Calculated properties

a-SiO2 with a surface OH coverage of 4.1 per nm², bis(ethylcyclopentadienyl)ruthenium adsorbed on a full inhibitor layer of methanesulfonic acid (bound by MeSO3H + OH* → CH3SO3* + H2O; 3.4 per nm²), less one molecule per cell,, 1.45 nm² supercell
functional: r2SCAN+rVV10
remark: not checked against measurements; one patch of a glass that a learned potential made; the slab has a lower form
molecular adsorption energy (negative if bound): -0.87 eV

bare TiN(100) slab, tricarbonyl(2,3-dimethylbutadiene)ruthenium adsorbed on a full inhibitor layer of acetylacetone (enol) (bound by Hacac → C5H7O2* + ½ H2; 3.4 per nm²), less one molecule per cell,, 1.78 nm² supercell
functional: r2SCAN+rVV10
remark: not checked against measurements; its electronic state is in doubt
molecular adsorption energy (negative if bound): -0.47 eV